DFT results

Q: What does r2SCAN give for Cu₃NbSeTe₃ (R3m, No. 160)?
A: The calculated bandgap energy is 1.1 eV.